Pd₄Cu₅Ge in P-1 by r2SCAN → energy of formation -0.21 eV/atom
YScBiO in P4/nmm by r2SCAN+rVV10 → energy of formation -1.94 eV/atom
CePd2As2 in I4/mmm by r2SCAN → energy of formation -0.94 eV/atom
Sr₂₄VW₇O₄₈ in P-1 by r2SCANh → energy of formation -2.95 eV/atom
BeNi7C32O32 in R3 by r2SCAN+rVV10 → energy of formation -0.61 eV/atom
TiTa3Co2 in Fmm2 by r2SCAN → energy of formation -0.17 eV/atom
GaGe₂Bi in I-42d by r2SCAN+rVV10 → energy of formation 0.11 eV/atom
Ag2MgSiTe4 in I-42m by r2SCANh → energy of formation -0.38 eV/atom
AgCuGa₂Se₄ in I-4 by r2SCAN → energy of formation -0.55 eV/atom
GaAsSe in Pnma by vdW-DF3-opt2 → energy of formation -0.36 eV/atom
RuIr₅ in Cmmm by r2SCAN → energy of formation -0.04 eV/atom
Zr2GaC in P63/mmc by revTPSS → energy of formation -0.84 eV/atom